{"compound": "gaseous RuOCl3", "system": "name: trichlorooxoruthenium", "method": "binary-encounter-Bethe (BEB) theory on G0W0 levels//ωB97X-D3(BJ)", "remark": "not checked against measurements", "total cross section for ionization by electron impact at 12 eV [Å²]": 0.266, "total cross section for ionization by electron impact at 15 eV [Å²]": 2.04, "total cross section for ionization by electron impact at 20 eV [Å²]": 5.87, "total cross section for ionization by electron impact at 30 eV [Å²]": 11.0, "total cross section for ionization by electron impact at 50 eV [Å²]": 15.3, "total cross section for ionization by electron impact at 70 eV [Å²]": 16.2}
{"compound": "gaseous SiH3O", "system": "name: siloxy radical", "method": "binary-encounter-Bethe (BEB) theory on G0W0 levels//ωB97X-D3(BJ)", "remark": "not checked against measurements", "total cross section for ionization by electron impact at 12 eV [Å²]": 0.00561, "total cross section for ionization by electron impact at 15 eV [Å²]": 0.428, "total cross section for ionization by electron impact at 20 eV [Å²]": 1.73, "total cross section for ionization by electron impact at 30 eV [Å²]": 3.68, "total cross section for ionization by electron impact at 50 eV [Å²]": 5.25, "total cross section for ionization by electron impact at 70 eV [Å²]": 5.60}